Task: estimate the Boltzmann equation in PET-MAD, on a structure that the potential relaxed and DFT didn't result for BeNb2O4 (Pm) (temperature: 300).
Answer: mean width of the phonons, as a share of their frequency, at 300 K by the Boltzmann equation in a learned potential 12.71 %

Q: What does Boltzmann equation in PET-MAD, on a structure that the potential relaxed and DFT didn't give for K2WSeO6 (P213) (temperature: 300)?
A: The mean width of the phonons, as a share of their frequency, at 300 K by the Boltzmann equation in a learned potential is 17.37 %.

Q: What does Boltzmann equation in PET-MAD, on a structure that the potential relaxed and DFT didn't give for CuOTl (I-4m2) (temperature: 300)?
A: The mean width of the phonons, as a share of their frequency, at 300 K by the Boltzmann equation in a learned potential is 12.57 %.

Task: estimate the Boltzmann equation in PET-OMat, on a structure that the potential relaxed and DFT didn't result for Li2CrF6 (P42/mnm) (temperature: 300).
Answer: mean width of the phonons, as a share of their frequency, at 300 K by the Boltzmann equation in a learned potential 12.93 %

Q: What does Boltzmann equation in PET-MAD, on a structure that the potential relaxed and DFT didn't give for Al4Na4Si19 (P-43n) (temperature: 300)?
A: The mean width of the phonons, as a share of their frequency, at 300 K by the Boltzmann equation in a learned potential is 15.49 %.

Q: What does Boltzmann equation in PET-MAD, on a structure that the potential relaxed and DFT didn't give for Cu3O4V (C2/c) (temperature: 300)?
A: The mean width of the phonons, as a share of their frequency, at 300 K by the Boltzmann equation in a learned potential is 10.25 %.

Q: What does Boltzmann equation in PET-MAD, on a structure that the potential relaxed and DFT didn't give for Ba3Cu3Pb3SbSe16Sn3 (R3c) (temperature: 300)?
A: The mean width of the phonons, as a share of their frequency, at 300 K by the Boltzmann equation in a learned potential is 11.69 %.

Q: What does Boltzmann equation in PET-MAD, on a structure that the potential relaxed and DFT didn't give for Ag4As4CsInSe12Sn (I-4) (temperature: 300)?
A: The mean width of the phonons, as a share of their frequency, at 300 K by the Boltzmann equation in a learned potential is 9.60 %.

Task: estimate the Boltzmann equation in PET-MAD, on a structure that the potential relaxed and DFT didn't result for AgLi2P (F-43m) (temperature: 300).
Answer: mean width of the phonons, as a share of their frequency, at 300 K by the Boltzmann equation in a learned potential 17.77 %

Task: estimate the Boltzmann equation in PET-MAD, on a structure that the potential relaxed and DFT didn't result for Mg2Pt4Sn5Zr4 (R3m) (temperature: 300).
Answer: mean width of the phonons, as a share of their frequency, at 300 K by the Boltzmann equation in a learned potential 1.56 %, share of the lattice thermal conductivity that is tunnelling between modes at 300 K by the Boltzmann equation in a learned potential 5.62 %, share of the heat-carrying phonons' scattering that is by four-phonon collisions at 300 K by the Boltzmann equation in a learned potential 7.0 % and free path beyond which half of the heat is carried at 300 K by the Boltzmann equation in a learned potential 36.5 nm

Q: What does Boltzmann equation in PET-MAD, on a structure that the potential relaxed and DFT didn't give for I2MgN2Zn3 (Pbca) (temperature: 300)?
A: The mean width of the phonons, as a share of their frequency, at 300 K by the Boltzmann equation in a learned potential is 8.85 %.

Q: What does Boltzmann equation in PET-MAD, on a structure that the potential relaxed and DFT didn't give for BiCs2RbTe3 (P213) (temperature: 300)?
A: The mean width of the phonons, as a share of their frequency, at 300 K by the Boltzmann equation in a learned potential is 9.59 %.